Crystal, Space group, System, Theory, Formation energy [eV]
HfZrW4, F-43m, "neutral W-on-Hf antisite, 24-atom cell, from the pure elements", PET-OMat-S (machine-learned potential), 1.5
Ga2PAs, P2, "neutral antisite arsenic on the phosphorus sublattice (site 2 of 2), relative to the pure elements, supercell of 32 atoms", SevenNet-l3i5 (machine-learned potential), 0.1